Computed values

When a defect pair of a Ti substitutional on Al and a Hf substitutional on Al (TiAl–HfAl) in aluminum nitride (charge +1, spin 1/2, about Cs symmetry, nucleus: Al with 4 N at 1.86 to 1.89 Å, 3.24 Å from the atom with the most spin, mean of 2 alike) is calculated with r2SCAN on HSE06 geometries (remark: the isotropic part lacks core polarization), the isotropic component of the aluminum-27 hyperfine interaction is 6.17 MHz and the ²⁷Al dipolar hyperfine coupling b (A∥ = a_iso + 2b) is 0.82 MHz.
When Zr on Al's site next to interstitial H in alpha-Al2O3 [R-3c] (charge -2, spin 1, about C3 symmetry, nucleus: Al with 6 O at 1.83 to 2.02 Å, 3.44 Å from the atom with the most spin, mean of 3 alike) is calculated with PBEsol on HSE06 geometries (remark: not a gapped ground state in this method; the isotropic part lacks core polarization), the isotropic component of the aluminum-27 hyperfine interaction is 9.14 MHz and the ²⁷Al dipolar hyperfine coupling b (A∥ = a_iso + 2b) is 0.47 MHz.